| crystal | space group | system | method | remark | result |
|---|---|---|---|---|---|
| α-quartz SiO2 | - | zirconium-oxygen pair (Zr_Si–O_i), charge state 0, C1 symmetry | HSE06 at r2SCAN's lattice | - | bond length O-O (at the defect) 1.480 Å |
| bare TiN(100) | - | O atom (bonded to O, and to Ti of the surface; one of 2 alike) of intact adsorbed O3, coverage 0.86 per nm² | r2SCAN+rVV10 | at best metastable, as a reacted form is lower | bond length O-O 1.43 Å; bond length O-Ti (to the surface) 1.88 Å; height above the adsorbate-free surface's top heavy atom 2.0 Å |
| alpha-Al2O3 | No. 167 | hafnium-oxygen pair (Hf_Al–O_i), charge state +1, C1 symmetry | r²SCAN | - | bond length O-O (at the defect) 1.420 Å; net spin moment 0 μB |
| hydroxylated (-111) surface of monoclinic HfO2 with 2.3 terminal and 2.3 bridging OH groups per nm² | - | surface O atom (bonded to O and 3 Hf; 2.2 Å below the adsorbate-free surface's top heavy atom; one of 2 alike) beside reacted ClF3 (split into ClF2 (on Hf) and F (on Hf)), adsorption density 0.76 nm⁻² | r2SCAN+rVV10 | other products may be lower | bond length O-O 1.48 Å; shortest bond length O-Hf 2.18 Å; longest bond length O-Hf 2.61 Å |
| bixbyite In2O3 | Ia-3 | interstitial O next to interstitial O, charge 0, C1 symmetry | HSE06 at r2SCAN's lattice | - | bond length O-O (the shortest at the defect) 1.452 Å; bond length O-O (the 2nd shortest at the defect) 1.454 Å |
| ZnGaInO4 | No. 10 | aluminum-oxygen pair (Al_Ga–O_i), row-ordered Ga/Zn, charge state 0, Cs symmetry | HSE06 at r2SCAN's lattice | - | bond length O-O (at the defect) 1.419 Å; mean distance from Al to 5 O neighbours (for the defect's Al) 1.847 Å |
| ordered Hf0.5Zr0.5O2 | No. 7 | tantalum-oxygen pair (Ta_Hf–O_i), orthorhombic (polar), (001) planes occupied alternately by Hf and Zr, defect charge +1, O site with CN = 3, C1 local symmetry | PBEsol at r2SCAN's lattice | - | bond length O-O (at the defect) 1.442 Å |
| wurtzite ZnO | P63mc | interstitial O, charge +1, C1 symmetry | RPBE at r2SCAN's lattice | - | bond length O-O (at the defect) 1.411 Å |